LiVS2 (P-3m1)
functional: DFT-r2SCAN
ρ: 3.21 g/cm³
decomposition energy (negative if stable): -38 meV per atom
cohesive energy of the solid: 4.41 eV/atom
D(EF): 0.11 per eV per atom

MoO3 (Ima2)
functional: r2SCAN+U
ρ: 4.37 g/cm³
decomposition energy (negative if stable): 42 meV per atom
experiment: MoO3 (orthorhombic, Pnma): density = 4.692 g/cm³

GdZnSbO (P4/nmm)
functional: DFT-r2SCAN
ρ: 7.53 g/cm³
decomposition energy (negative if stable): -11 meV per atom
cohesive energy of the solid: 4.56 eV/atom

Nd2O3 (Cmc21)
functional: DFT-r2SCAN
ρ: 7.05 g/cm³
decomposition energy (negative if stable): 27 meV per atom
experiment: Nd2O3 (P-3m1): density = 7.24 g/cm³ (293 K)

Ti3W2C3N2 (I4/mmm)
functional: DFT-r2SCAN
ρ: 9.58 g/cm³
decomposition energy (negative if stable): 170 meV per atom
cohesive energy of the solid: 7.14 eV/atom
D(EF): 0.43 per eV per atom

defect chalcopyrite HgAl2S4
functional: DFT-r2SCAN
ρ: 3.99 g/cm³
decomposition energy (negative if stable): -32 meV per atom
cohesive energy of the solid: 3.77 eV/atom
experiment: density = 4.11 g/cm³ (tetragonal, chalcopyrite type, X-ray density)

Li2HgO2 (Pmm2)
functional: DFT-r2SCAN
ρ: 6.15 g/cm³
cohesive energy of the solid: 3.28 eV/atom

BiTh3N3 (P63mc)
functional: DFT-PBE
ρ: 10.60 g/cm³
decomposition energy (negative if stable): 169 meV per atom
cohesive energy of the solid: 6.66 eV/atom
D(EF): 0.16 per eV per atom

CuCrSe2 (R3m)
functional: DFT-r2SCAN
ρ: 5.95 g/cm³
decomposition energy (negative if stable): 37 meV per atom
cohesive energy of the solid: 3.69 eV/atom

LaLu(BO3)2 (R-3)
functional: DFT-r2SCAN
ρ: 5.71 g/cm³
cohesive energy of the solid: 7.08 eV/atom

EuGe2-type CaSi2 (P-3m1)
functional: DFT-r2SCAN
ρ: 2.49 g/cm³
cohesive energy of the solid: 4.22 eV/atom
D(EF): 0.159 per eV per atom
experiment: CaSi2 (C12, R-3m): density = 2.5 g/cm³

MgNiO2 (I41/amd)
functional: r2SCAN+U
ρ: 5.19 g/cm³
decomposition energy (negative if stable): -4 meV per atom

half-Heusler ScPdBi (F-43m)
functional: r2SCAN+rVV10
ρ: 8.95 g/cm³
decomposition energy (negative if stable): -140 meV per atom
cohesive energy of the solid: 4.65 eV/atom

Pb3EuSe4 (Cmmm)
functional: r2SCAN+rVV10
ρ: 7.81 g/cm³
decomposition energy (negative if stable): 8 meV per atom
cohesive energy of the solid: 3.90 eV/atom
D(EF): 0.12 per eV per atom

MnCr2O6 (P-1)
functional: r2SCAN+U
ρ: 4.99 g/cm³
decomposition energy (negative if stable): 13 meV per atom
D(EF): 0.17 per eV per atom

Tl2CoPtF6 (P4/mmm)
functional: r2SCAN+U
ρ: 8.33 g/cm³
decomposition energy (negative if stable): 172 meV per atom

FeCO3 (C2/c)
functional: r2SCAN+U
ρ: 3.93 g/cm³
decomposition energy (negative if stable): -100 meV per atom
experiment: FeCO3 (siderite, R-3c): density = 3.96 g/cm³ (specific gravity)

ZrFe2Co3 (P6/mmm)
functional: DFT-r2SCAN
ρ: 7.88 g/cm³
decomposition energy (negative if stable): 117 meV per atom
cohesive energy of the solid: 5.00 eV/atom
D(EF): 0.54 per eV per atom

LiTi5Sb3 (P63/mcm)
functional: DFT-r2SCAN
ρ: 6.30 g/cm³
decomposition energy (negative if stable): 102 meV per atom
cohesive energy of the solid: 4.10 eV/atom
D(EF): 0.47 per eV per atom

D022 VPt3 (I4/mmm)
functional: DFT-r2SCAN
ρ: 17.93 g/cm³
cohesive energy of the solid: 5.95 eV/atom
D(EF): 0.72 per eV per atom

Zn2Ni3GaO8 (R3m)
functional: DFT-r2SCAN
ρ: 6.05 g/cm³
cohesive energy of the solid: 4.44 eV/atom
D(EF): 0.086 per eV per atom

Li2FeSnO4 (C2/c)
functional: r2SCAN+U
ρ: 5.13 g/cm³
decomposition energy (negative if stable): 36 meV per atom

LuNi (Cmcm)
functional: DFT-r2SCAN
ρ: 10.54 g/cm³
cohesive energy of the solid: 4.94 eV/atom
D(EF): 0.633 per eV per atom

Tm3Pt4Ge4 (Immm)
functional: DFT-PBE
ρ: 12.86 g/cm³
decomposition energy (negative if stable): 47 meV per atom
D(EF): 0.38 per eV per atom

LiMo3Se3 (P-3)
functional: DFT-r2SCAN
ρ: 5.95 g/cm³
decomposition energy (negative if stable): 36 meV per atom
cohesive energy of the solid: 4.42 eV/atom

As2SeS (P1)
functional: rev-vdW-DF2
ρ: 4.50 g/cm³

Zr6Ni2Sn (Immm)
functional: DFT-r2SCAN
ρ: 7.12 g/cm³
decomposition energy (negative if stable): 106 meV per atom
cohesive energy of the solid: 5.48 eV/atom
D(EF): 1.21 per eV per atom

Tl2HgTe2 (Ibam)
functional: r2SCAN+rVV10
ρ: 8.17 g/cm³
decomposition energy (negative if stable): 53 meV per atom
cohesive energy of the solid: 2.32 eV/atom

Cd3Sc2Si3O12 (Ia-3d)
functional: DFT-r2SCAN
ρ: 5.14 g/cm³
decomposition energy (negative if stable): -6 meV per atom
cohesive energy of the solid: 5.70 eV/atom

CaMnGa2Ge (P4/nmm)
functional: DFT-r2SCAN
ρ: 5.24 g/cm³
decomposition energy (negative if stable): -2 meV per atom
cohesive energy of the solid: 3.44 eV/atom
D(EF): 0.18 per eV per atom

theta-TaN (P-6m2)
functional: DFT-r2SCAN
ρ: 15.03 g/cm³
cohesive energy of the solid: 7.71 eV/atom
D(EF): 0.027 per eV per atom
experiment: TaN (hexagonal, P-62m): cohesive energy = 7.8 eV per atom (atomization enthalpy at 298 K, thermochemical cycle); TaN (phase not stated): density = 14.1 g/cm³ (X-ray density)

Cs2AgBiF6 (Fm-3m)
functional: r2SCAN+rVV10
ρ: 5.78 g/cm³
cohesive energy of the solid: 3.78 eV/atom